r²SCAN gives Co2RaN2 (I4/mcm) a DOS at EF of 0.21 per eV per atom.

r²SCAN gives Cu2La4N (I4/mmm) a DOS at EF of 0.91 per eV per atom.

r²SCAN predicts that Ti11Sb5 (I422) has a DOS at EF of 0.90 per eV per atom.

r²SCAN predicts that Ga2Ir3Nb (P4/mmm) has a DOS at EF of 0.28 per eV per atom.

r2SCAN+rVV10 predicts that MnCu2Te3 (P2_1/m) has a DOS at EF of 0.37 per eV per atom.

r²SCAN predicts that YGd2N3 (P-3m1) has a DOS at EF of 0.016 per eV per atom.

r²SCAN gives AuAgPtY (F-43m) a DOS at EF of 0.32 per eV per atom.

r2SCAN+rVV10 gives La2Pt2Te (I4/mmm) a DOS at EF of 0.49 per eV per atom.

r²SCAN gives La6FeCu2 (P21/c) a DOS at EF of 1.03 per eV per atom.

r²SCAN gives MoSb2S (C2/m) a DOS at EF of 0.15 per eV per atom.

r2SCAN+rVV10 gives Hg2Cl5 (C2/c) a DOS at EF of 0.11 per eV per atom.

r²SCAN gives NiCeSi2 (Cmcm) a DOS at EF of 0.94 per eV per atom.

r²SCAN gives Ga2La2Si (Cmcm) a DOS at EF of 0.47 per eV per atom.

r²SCAN predicts that LaNi2Ga2 (Fddd) has a DOS at EF of 0.70 per eV per atom.

r²SCAN predicts that U3LaCs2O12 (R-3m) has a DOS at EF of 0.44 per eV per atom.

r2SCAN+rVV10 gives Bi2RuZr3Y3 (P-62m) a DOS at EF of 0.80 per eV per atom.